Computed values

Q: What does a mean-field microkinetic model on rev-vdW-DF2 (worse than guessing on published processes) give for thermal atomic layer deposition of ruthenium from (p-cymene)(1,3-cyclohexadiene)ruthenium and H2O on the Ru(10-15) surface (doses: 10 Pa for 2 s then 100 Pa for 10 s, with 5 s purges, chd: 1,3-cyclohexadiene, cymene: p-cymene) (remark: this model missed its lab check; every site acts as a step edge in the model; the precursor already loosens a ligand as it lands; the model has no sink for the precursor's carbon, so any that stays limits growth; no sign that the precursor is stable; rests on which adsorbates are assumed to crowd each other; the precursor may go on decomposing, so the real window may end far lower; the film may be impure; by-products leave only because the model's crowding weakens their binding; the window has gaps; near this end, may be a numerical spike; near this end, growth that counts as self-limited may still rise with the dose)?
A: The upper bound of the ALD temperature window, 50–400 °C scan is 350 °C.